DFT results

## CsMoO3F in I-42m
r²SCAN+rVV10 results
formation energy: -2.49 eV/atom

## Sr₃Y₂Si₃ (strontium yttrium silicide) in Fmm2, orthorhombic
r2SCAN meta-GGA results
formation energy: -0.51 eV/atom

## CaTi₅Ag intermetallic in P1, triclinic
r2SCAN meta-GGA results
formation energy: 0.05 eV/atom

## Sb₄Se₅S in P3̄m1, trigonal
r²SCAN+rVV10 results
formation energy: -0.19 eV/atom

## barium dimolybdate in P2₁/c, monoclinic
r2SCAN meta-GGA results
formation energy: -2.44 eV/atom

## InZrSbO₆ in P2₁, monoclinic
r²SCAN+rVV10 results
formation energy: -2.43 eV/atom

## Mn₁₈Be₈AlSi₂₇ (manganese beryllium aluminum silicide) in P4mm, tetragonal
r2SCAN meta-GGA results
formation energy: -0.26 eV/atom

## Ti2VTeSe4 in C2/m
r²SCAN+rVV10 results
formation energy: -1.14 eV/atom

## PmP2O6Br in P-1
r²SCAN+rVV10 results
formation energy: -2.63 eV/atom

## Mg₂Ti(CN₂)N₂ in Pm, monoclinic
r²SCAN+rVV10 results
formation energy: -1.14 eV/atom

## YMoAlC (yttrium molybdenum aluminum carbide) in I4mm, tetragonal
r2SCAN meta-GGA results
formation energy: -0.20 eV/atom

## WP2Se7 in P21
r²SCAN+rVV10 results
formation energy: -0.17 eV/atom

## SrAg₂Se₂ (strontium silver selenide) in I4₁/amd, tetragonal
r2SCAN meta-GGA results
formation energy: -0.99 eV/atom

## ZrTiVMn₃ intermetallic in P3̄m1, trigonal
r2SCAN meta-GGA results
formation energy: -0.15 eV/atom

## Te₂SO₃ in P2₁, monoclinic
r²SCAN+rVV10 results
formation energy: -0.86 eV/atom

## Ba₂OsC₂ (barium osmium carbide) in Pnma, orthorhombic
r2SCAN meta-GGA results
formation energy: -0.05 eV/atom

## YTi₇O₁₂ (yttrium titanium oxide) in C2/c, monoclinic
r²SCAN+U results
formation energy: -3.22 eV/atom

## Fe₈Ge₂Si₉ in Cmmm, orthorhombic
r2SCAN meta-GGA results
formation energy: -0.14 eV/atom

## InRuO3 in P31c
r²SCAN+rVV10 results
formation energy: -1.36 eV/atom

## Zn₂InCrS₅ (zinc indium chromium sulfide) in P3m1, trigonal
r²SCAN+rVV10 results
formation energy: -0.91 eV/atom

## Li₆Ni₂CuN₃ (lithium nickel copper nitride) in C2/m, monoclinic
r2SCAN meta-GGA results
formation energy: -0.39 eV/atom

## AlV₃S₆ (aluminum vanadium sulfide) in P1̄, triclinic
r2SCAN meta-GGA results
formation energy: -1.17 eV/atom

## La₂TiS₅ (lanthanum titanium sulfide) in Pnma, orthorhombic, no spin
r²SCAN+rVV10 results
formation energy: -2.15 eV/atom

## MgZr₂SnO₆ (magnesium zirconium tin oxide) in Pc, monoclinic
r²SCAN+rVV10 results
formation energy: -3.11 eV/atom

## Mg2HfV2O6 in Pnma
r²SCAN+U results
formation energy: -2.87 eV/atom

## GdCuCr4S8 in F-43m
r2SCAN meta-GGA results
formation energy: -1.14 eV/atom

## Ta4CuC in P2/m
r2SCAN meta-GGA results
formation energy: -0.29 eV/atom

## Sc2MoN3 in P63/mmc
r2SCAN meta-GGA results
formation energy: -1.56 eV/atom

## W2Au3P5 in Pm, no spin
r²SCAN+rVV10 results
formation energy: -0.21 eV/atom

## Cr₆C (chromium carbide) in C2/m, monoclinic
r2SCAN meta-GGA results
formation energy: 0.02 eV/atom

## Y₄As₂Se₃ in P6₃/mmc, hexagonal
r²SCAN+rVV10 results
formation energy: -1.92 eV/atom

## V₂W₅Si₈ (vanadium tungsten silicide) in Cmme, orthorhombic, no spin
r2SCAN meta-GGA results
formation energy: -0.13 eV/atom